1. Ru (P63/mmc), cleavage through a sheet of Li on Ru sites in the (0001) plane, 3.95 Li per nm² or 1 per 4 primitive cells of the plane, neutral cell, cut between atomic planes 2.13 Å apart: r2SCAN meta-GGA (remark: not checked against measurements) change in the rigid work of separation per Li atom (from the pure crystal's) -1.16 eV, peak traction (in rigid separation) 34.0 GPa, relative change in the peak traction (from the pure crystal's) -14.1 %
2. third intermediate in the aqueous cleavage of the Si-N bond of Si(CH3)(NH2)2-NHSiH3 (a cluster model of SiCN) by HF2⁻, 3 further explicit waters, etchant at 1 mol/L, associative path; at this point: adduct: B3LYP-D4/C-PCM Si-N distance (bond to the leaving group) 2.176 Å, Si-F distance (new bond) 1.720 Å, angle between the new bond and the bond to the leaving group 177 degrees
3. O⁺ + Cd + 2e⁻ channel in the electron ionization of gas-phase CdO: B2GP-PLYP-D3(BJ)//ωB97X-D3(BJ) (remark: not checked against measurements; the neutral has a lower form) thermochemical threshold energy at 0 K 14.28 eV
4. high-Σ asymmetric grain boundary in fcc Cu (Σ75, 52.2°, planes (3 -4 0)/(2 -11 10)) with interstitial O, stability rank 2 (of 96 sites, from the most stable down) by ML interatomic potential, 1.04 solute atoms per nm² of area: r2SCAN meta-GGA (remark: not checked against measurements) segregation energy from its most stable site in bulk Cu (negative if bound) -1.16 eV
5. gas-phase dissociative ionization e⁻ + SiMe2(SiH3) → SiMe2 + SiH3⁺ + 2 e⁻: CCSD(T)//ωB97X-D3(BJ) (remark: not checked against measurements) thermochemical threshold energy at 0 K 10.33 eV
6. gas-phase reaction GeF3Cl → GeF3 + Cl: a collision-limit estimate on r2SCAN-D4//PBE0-D3(BJ) (remark: not checked against measurements) log10 of an upper bound on the high-pressure rate constant in s⁻¹ (200 °C) -25.2, log10 of an upper bound on the high-pressure rate constant in s⁻¹ (300 °C) -17.9, log10 of an upper bound on the high-pressure rate constant in s⁻¹ (400 °C) -12.7
7. cubic SrTiO3 (#221), Cr interstitial defect (Cr_i), chemical potentials referenced to the elemental phases: r2SCAN with HSE06 band edges (remark: a lower state may be missing; not checked against measurements) formation energy with Fermi level in mid gap 0.55 eV, most stable charge with Fermi level in mid gap 4 e
8. alpha-quartz SiO2 (P3221), B on Si's site next to interstitial Cu, charge +1, C1 symmetry, local vibrational mode: the highest of 3: RPBE at r2SCAN's lattice (remark: its lab check passed, but had no case like this; may lie within the host's longitudinal optical band) harmonic wavenumber 1224 cm-1
9. gaseous 4-methylamino-3-penten-2-one (Hacnac), O atom (bonded to C; accepting an H bond from N), free molecule: HSE06 ΔSCF on r2SCAN+rVV10 geometries core-level O 1s binding energy (from the vacuum level, calibrated to one measured line) 536.02 eV, core-level O 1s binding-energy shift (relative to O bonded to 2 H in gaseous H2O) -3.88 eV
10. the gas-phase reaction MoCpH(CO)3 + H2 → MoH2(CO)3 + CpH: ωB97M(2)//PBE0-D3(BJ) (remark: not checked against measurements; the saddle lies below the separated products; oxidative addition wasn't searched) activation enthalpy at 298 K (one step, from separated reactants) 269.0 kJ/mol
11. restructured amorphous Si3N4 surface bearing NH2 and NH following uptake of 0.9 HCl per nm², 1.16 nm² supercell: RPBE//r2SCAN+rVV10 (remark: a rebuilt layer, which a real surface needn't reach; one patch of a glass that a learned potential made) shift of the vacuum level from the unmodified surface (against the potential deep in the slab) -0.01 eV
12. amorphous oxide with a metal composition of In:Ga:Zn = 5:1:6, O atom (bonded to 4 Zn; 3.30 Å from the defect) at an O vacancy holding one H (charge -1; as H on metal; the missing O was bonded to 1 In, 1 Ga and 1 Zn; nearest metals Ga at 1.8 Å, Zn at 2.1 Å, In at 2.7 Å, In at 3.0 Å and Zn at 3.0 Å): HSE06 on r2SCAN geometries (remark: such values missed their lab check; a learned potential made the glass; it may ionize in a larger cell; metals trap two of the electrons, and in HSE06 such forms are almost never as stable as charge +1; includes a lasting rearrangement of the glass) quadrupole coupling C_Q of ¹⁷O 2.19 MHz
13. fluorinated m-ZrO2(-111) with 18.0 F/nm², reaction Zr* + 4 F* + 2 CH3OH(g) → Zr vacancy + ZrF2(OCH3)2(g) + 2 HF(g) at a top Zr atom (originally bonded to already come out onto the surface, 6.4 Å from its site, and has 6 F), rebuilt surface structure, A_cell = 1.33 nm²: HSE06-D3(BJ)//r2SCAN+rVV10 (remark: r2SCAN+rVV10 missed its lab check on which materials etch; the surface has many rebuilt forms, and lower ones may exist; the surface is metastable, as it has a lower form) overall reaction energy per atom removed 3.19 eV
14. hcp Hf, r2SCAN-relaxed structure: LAK + Boltzmann transport with a constant mean free path (remark: the same calculation in r2SCAN missed its lab check) ordinary weak-field Hall coefficient at 295 K (negative if electron-like) (field along a) -2.31 ×10⁻¹⁰ m³/C, ordinary weak-field Hall coefficient at 295 K (negative if electron-like) (field along c) -0.384 ×10⁻¹⁰ m³/C, ordinary weak-field Hall coefficient at 295 K (negative if electron-like) (averaged over directions) -1.67 ×10⁻¹⁰ m³/C
15. Pt2Al3 (P-3m1), jump of one host Pt atom into a neighboring Pt vacancy, 4.23 Å jump with fractional vector 0.33, 0.67, 0.67: RPBE (remark: not checked against measurements; the jump passes through an intermediate minimum) energy barrier 2.33 eV
16. H2O* + I* → HI* + OH* on the Si-terminated PtSi(011) surface (b < a < c): RPBE//rev-vdW-DF2 activation barrier from the separately adsorbed reactants 0.62 eV
17. Ta (#229), Zn at a substitutional site (Zn_Ta): LAK + defect scattering theory residual resistivity in the dilute limit 6.02 μΩ cm per at.%
18. low-density amorphous InGaZnO4 (5.24 g/cm³), Zn atom (bonded to 4 O at 1.88 to 2.21 Å), defect-free, melt-quenched sample 2: r2SCAN with semicore states (remark: such values missed their lab check; a learned potential made the glass; the sign means little, as η is near 1) quadrupole coupling C_Q of ⁶⁷Zn -32.7 MHz
19. gaseous MoO: PBE0-D3(BJ) Mo-O distance (centre to ligand) 1.682 Å, intrinsic atomic orbital charge on the central Mo 0.59 e, Bader charge on the central Mo 0.84 e
20. MoSi2 (#139), substrate-free layer, 1.81 nm thick, parallel to the (110) plane, 8-monolayer film, J ∥ [1-1-1], 300 K: r2SCAN meta-GGA (remark: not checked against measurements) ballistic conductance per width 6.40 G₀/nm, ballistic conductance per cross-sectional area 0.274 ×10¹⁵ S/m², ratio to the bulk's ballistic conductance per area 2.02, ratio to the bulk's conductivity (at the same constant relaxation time) 1.08
21. borophosphosilicate glass with three B and two P to 14 Si (modelled as Si28B6P4O75), reaction P=O + NH3 → P(NH2)-OH of one molecule with one P=O bond, at one 1.46 Å bond picked for a low product, with the attacked P bonded to 4 O, and the double bond's O to 1 P, with the molecule beside it, before it reacts: r2SCAN+rVV10 (remark: the glass is a bond-switching model; other bonds change too) distance from the attacked P to the double bond's O 1.46 Å, distance from the attacked P to the molecule's N 3.81 Å, distance from the molecule's N to the transferred H 1.04 Å, distance from the double bond's O to the transferred H 1.84 Å
22. Ni substituting for Si at the (110) twin boundary in MnP-type NiSi, one antisite atom per 0.68 nm²: RPBE (remark: not checked against measurements; the fracture surfaces are metastable) Rice-Wang change in the work of separation per antisite atom (negative if embrittling) (antisite atom left where the cleavage finds it) 0.30 eV
23. cubic AlAs, H interstitial defect paired with O replacing As (H_i–O_As), charge 0, Cs symmetry, local vibrational mode: the 5th highest of 10 found about its light atoms: r2SCAN meta-GGA (remark: further local modes may be missing) isotope shift of the harmonic wavenumber (¹⁸O in place of ¹⁶O at the defect's O) -12.3 cm-1
24. PO* dissociation to O* and P* on the Al-terminated Al3Ta(110) surface: RPBE//rev-vdW-DF2 (remark: not checked against measurements) reaction energy (each species adsorbed separately) -1.33 eV